hybrid DFT (HSE06) predicts that Pd on Sn's site in rutile SnO2 (P42/mnm) (charge +1, spin 1/2, about C2v symmetry, nucleus: Sn with 6 O at 2.05 to 2.10 Å, 5.49 Å from the atom with the most spin, mean of 2 alike) (remark: the isotropic part lacks core polarization) has a principal ¹¹⁹Sn hyperfine coupling constant of smallest magnitude of 7.42 MHz, a principal ¹¹⁹Sn hyperfine coupling constant of intermediate magnitude of 8.05 MHz and a largest-magnitude principal value of the ¹¹⁹Sn hyperfine tensor of 9.42 MHz.